| Formula | Symmetry | System | Method | Remark | Magnetization M [μ_B/atom] | lab value |
|---|---|---|---|---|---|---|
| USb | P63/mmc | started as NiAs type | PBEsol+SOC | - | 1.12 | - |
| CrPt3 | P63/mmc | spins up-up-down-down | DFT (r2SCAN) | - | 0.00 | CrPt3 (Cu3Au type, Pm-3m): saturation moment per atom 0.545 μB (0 K, ordered state) |
| MnVSe3 | #11 | +1.5% biaxial strain in the (001) plane | rVV10 | - | 0.00 | - |
| FeCo4Pd2Pt3 | Pmm2 | at 5 GPa | vdW-DF2 | - | 1.15 | - |
| Nb2MoReS8 | #156 | - | HSEsol | - | 0.08 | - |
| WCo7 | #225 | +2% biaxial strain in the (001) plane, other dimensions held | DFT (r2SCAN) | - | 1.29 | - |
| Ni8Zn | I4/mmm | +2% uniaxial strain along [110], other dimensions held | DFT-PBEsol | - | 0.41 | - |
| VTi3S4Te4 | #156 | on the lattice of VSn3S4Te4 | rVV10 | - | 0.10 | - |
| TaV3O8 | #148 | on the lattice of TaIr3O8 | hybrid DFT (HSE06) | - | 0.33 | - |
| Fe5Co2Pt | R3m | +1.5% biaxial strain in the (0001) plane | DFT (r2SCAN) | - | 2.35 | - |
| vanadium(IV) oxide(R) | - | +2.4% uniaxial strain along [110], other dimensions held | hybrid DFT (HSE06) | - | 0.33 | - |
| Fe6Co | #166 | - | BEEF-vdW | - | 2.30 | - |
| PrAgAl3 | #107 | +1.5% biaxial strain in the (100) plane | PBEsol+SOC | - | 0.44 | - |
| CoCu4In | #216 | +1.6% biaxial strain in the (001) plane | mBEEF | doubtful: the cells may be in different spin or electronic states, so their differences needn't come from the stated change | 0.29 | - |
| ZrRuFeAl | F-43m | - | DFT (LDA) | - | 0.12 | - |
| V2NbSe4Te2 | #187 | - | r2SCAN+rVV10 | - | 0.34 | - |
| Mn2NiIn3 | #123 | +1% biaxial strain in the (110) plane | DFT-PBEsol | - | 1.02 | - |
| TlNiAlF6 | #149 | +1.2% biaxial strain in the (0001) plane | mBJ | - | 0.22 | - |
| Co3CuMg2 | P3m1 | at 4.5 GPa | DFT-PBEsol | - | 0.70 | - |
| HfFe2 | #227 | spins parallel | TM | - | 1.07 | HfFe2 (MgCu2 type, Fd-3m): saturation moment per atom 0.973 μB |
| KCr2F7 | #65 | on the lattice of KTi2F7 | HSE12s | - | 0.60 | - |
| ordered Mn2FeGe0.5Si0.5 | #115 | -1.2% biaxial strain in the (001) plane | DFT-PBEsol | doubtful | 0.51 | - |
| V4Ru3Co | #123 | - | AM05 | - | 0.17 | - |
| Fe2CoPd | #139 | - | WC | - | 1.80 | - |
| ordered FeS0.25Te0.75 | #99 | - | hybrid DFT (HSE06) | - | 0.93 | - |
| MnTiVS4 | #8 | - | N12 | - | 0.33 | - |
| BaCrV2O8 | P-3m1 | on the lattice of BaMoV2O8 | DFT (r2SCAN) | - | 0.17 | - |
| Ag4Au5Mn | #10 | - | WC | not the ground state | 0.42 | - |
| MnPtNiGa | F-43m | - | DFT (r2SCAN) | - | 1.13 | - |
| TiCo | #221 | -2.4% uniaxial strain along [111] | DFT (r2SCAN) | doubtful | 0.45 | - |
| Cr4Al11 | #2 | +2.4% uniaxial strain along [100] | DFT (r2SCAN) | - | 0.33 | - |
| MnNi5Ga6 | Immm | +2% biaxial strain in the (001) plane, other dimensions held | DFT (r2SCAN) | not the ground state; doubtful: it relaxed to a cell whose proportions differ from the given one's by over 8% | 0.32 | - |